DFT results

Q: What does DFT (r2SCAN) give for rhodium (Rh) (Fm-3m, no. 225) (one-dimensional strain normal to (100), laterally clamped) (remark: run without spin, though a magnetic state lies lower at the highest stress)?
A: The distance between the Rh-Rh neighbours that the load stretches most (at 0% tensile strain) is 2.687 Å, the distance between the Rh-Rh neighbours that the load stretches most (at 1.2% tensile strain) is 2.703 Å, the distance between the Rh-Rh neighbours that the load stretches most (at 3% tensile strain) is 2.728 Å, the distance between the Rh-Rh neighbours that the load stretches most (at 6% tensile strain) is 2.769 Å and the distance between the Rh-Rh neighbours that the load stretches most (at 9% tensile strain) is 2.811 Å.